Calculations on a dilute Na solute in Hf3Si2 (P4/mbm) with r²SCAN yield an E$_{sol}$(Na) of 1.92 eV, a heat of solution of sodium at its solubility limit of 1.92 eV, a volume change per Na solute atom of 2.3 Å³ and an E$_{bind}$(Na–vac) of 0.53 eV.

With r²SCAN, we obtain for the dilute limit of Na doping in Sc$_2$C (No. 164) an E$_{sol}$(Na) of 2.24 eV, a heat of solution of sodium at its solubility limit of 2.24 eV, a volume change per Na solute atom of 5.4 Å³ and an E$_{bind}$(Na–vac) of 0.53 eV.